First-principles data

| crystal | case | theory | N(E) within ~0.2 eV of EF [states/eV per atom] |
|---|---|---|---|
| 1T-PtSe₂ | under uniaxial strain of +0.5% in the [112̄0] direction | MS1 | 0.134 |